Relaxed structures from a DFT study of the aqueous cleavage of the Si-Si bond of SiH2F-SiH3 (a cluster model of silicon) by HF with H3O⁺; 3 further explicit waters, its parts already together

They can include metastable forms and fragments. Learned potentials proposed many of the starting structures.

The reactants' complex (2 F, 15 H, 4 O and 2 Si atoms, charge +1, singlet), relaxed in B3LYP-D4 in a continuum of water:
23
pbc="F F F"
F -2.759 -1.005 -0.75
Si -1.931 -2.198 -1.547
Si 0.361 -1.929 -1.109
F -0.593 0.346 2.707
O 1.696 0.042 2.208
O 2.233 1.439 -0.028
O -0.243 2.284 -0.808
O -1.875 1.162 0.678
H -2.282 -2.029 -2.976
H -2.484 -3.47 -1.029
H 1.089 -3.011 -1.821
H 0.611 -2.037 0.35
H 0.822 -0.609 -1.602
H 0.679 2.029 -0.543
H 0.458 0.195 2.473
H 1.925 0.536 1.371
H 1.869 -0.896 2.021
H 2.624 0.89 -0.729
H 2.878 2.149 0.128
H -0.29 3.249 -0.721
H -1.168 1.656 0.036
H -2.238 0.385 0.197
H -1.381 0.82 1.493

The products' complex (2 F, 15 H, 4 O and 2 Si atoms, charge +1, singlet), relaxed in B3LYP-D4 in a continuum of water:
23
pbc="F F F"
F 3.621 -0.146 -2.423
Si 2.307 0.582 -1.809
Si 0.921 -0.451 2.389
F 1.707 -0.557 -0.829
O 0.109 1.828 -0.854
O -0.691 -2.154 -1.166
O -2.707 0.095 1.738
O -1.825 0.093 -0.683
H 1.417 0.802 -2.951
H 2.816 1.71 -1.027
H 2.347 -0.839 2.258
H 0.725 0.914 1.847
H 0.546 -0.459 3.826
H 0.256 -1.938 -1.105
H -0.126 2.591 -1.407
H -1.089 0.791 -0.741
H 0.296 2.2 0.025
H -3.646 0.334 1.791
H -0.826 -2.458 -2.078
H -2.647 -0.782 2.152
H -2.18 0.08 0.277
H -1.4 -0.82 -0.888
H 0.069 -1.416 1.658

An intermediate (2 F, 15 H, 4 O and 2 Si atoms, charge +1, singlet), relaxed in B3LYP-D4 in a continuum of water:
23
pbc="F F F"
F -0.407 0.537 2.64
Si -1.27 0.925 1.146
Si -1.925 -1.284 0.684
F -2.17 1.372 -0.503
O 1.948 -1.447 -0.143
O 1.505 0.642 -1.698
O -0.922 1.002 -2.555
O 1.79 -0.909 2.25
H -0.053 1.5 0.527
H -2.208 1.848 1.821
H -3.407 -1.379 0.581
H -1.477 -2.263 1.713
H -1.364 -1.723 -0.625
H 1.307 -2.149 -0.356
H 1.858 -1.183 0.915
H 1.744 -0.652 -0.732
H -1.489 1.189 -1.686
H 1.71 1.43 -1.163
H 2.163 0.642 -2.416
H -0.957 1.79 -3.127
H 0.048 0.864 -2.269
H 2.571 -0.407 2.536
H 1.005 -0.344 2.461
